{"formula": "TaGe2", "sg": "P3112", "case": "neutral Ta vacancy, 27-atom cell, Ge-rich", "xc": "DFT (r2SCAN)", "remark": "doubtful: it includes the strain energy of another functional's geometry", "formation energy [eV]": 1.70}
{"formula": "CaZnO2", "sg": "Pnma", "case": "neutral O vacancy (5-fold site), 32-atom cell, from the pure elements", "xc": "hybrid DFT (HSE06)", "remark": "doubtful: it includes the strain energy of another functional's geometry", "formation energy [eV]": 4.33}
{"formula": "RhPt5In2", "sg": "Pbam", "case": "neutral Pt-on-Rh antisite, 32-atom cell, from the pure elements", "xc": "DFT (PBEsol)", "formation energy [eV]": -0.28}
{"formula": "SrBaSiO4", "sg": "P2_1/m", "case": "neutral oxygen vacancy defect (Vac_O) (site 2 of 3), 56-atom host supercell, chemical potentials taken from the elemental phases", "xc": "MACE-MPA-0+D3(BJ) (machine-learned potential)", "formation energy [eV]": 6.15}
{"formula": "Ag6TeO8", "sg": "R-3", "case": "neutral interstitial silver (Ag_i), 30-atom host supercell, chemical potentials taken from the elemental phases", "xc": "mBEEF", "remark": "doubtful: it includes the strain energy of another functional's geometry", "formation energy [eV]": 1.42}
{"formula": "Pt2RbSe3", "sg": "R-3m", "case": "neutral platinum vacancy defect (Vac_Pt) (4-fold site), 24-atom host supercell, chemical potentials taken from the elemental phases", "xc": "DFT (PBEsol)", "formation energy [eV]": 1.78}
{"formula": "BiPd9V2", "sg": "P4/mmm", "case": "neutral palladium vacancy defect (Va_Pd) (site 1 of 4), 24-atom host supercell, chemical potentials taken from the elemental phases", "xc": "DFT (PBEsol)", "formation energy [eV]": 0.77}
{"formula": "Mg3In2SnO8", "sg": "Cm", "case": "neutral O vacancy (site 2 of 8), 28-atom cell, from the pure elements", "xc": "DFT (LDA)", "remark": "doubtful: it includes the strain energy of another functional's geometry", "formation energy [eV]": 4.67}
{"formula": "PtAl4Si", "sg": "R-3m", "case": "neutral Si interstitial, 24-atom cell, from the pure elements", "xc": "DFT (LDA)", "remark": "doubtful: it includes the strain energy of another functional's geometry", "formation energy [eV]": 1.29}
{"formula": "Ru9MoNb2", "sg": "P4/mmm", "case": "neutral molybdenum vacancy defect (Vac_Mo), 48-atom host supercell, chemical potentials taken from the elemental phases", "xc": "r2SCAN+D3(BJ)", "formation energy [eV]": 3.64}
{"formula": "Ga2In4P3As3", "sg": "Pm", "case": "neutral indium vacancy defect (Vac_In) (site 3 of 4), 24-atom host supercell, chemical potentials taken from the elemental phases", "xc": "DFT (PBEsol)", "remark": "doubtful", "formation energy [eV]": 2.72}
{"formula": "ordered W0.5Mo0.5", "sg": "R3", "case": "neutral tungsten antisite on the molybdenum site (W_Mo) (14-fold site), 32-atom cell, Mo-rich growth conditions", "xc": "DFT (r2SCAN)", "formation energy [eV]": -0.19}